DFT results

RPBE gives the (10-10) surface plane of As2 Ga3 P1 (space group P63mc) (3.4 Å thick layer) a calculated minimum direct band gap of 2.010 eV.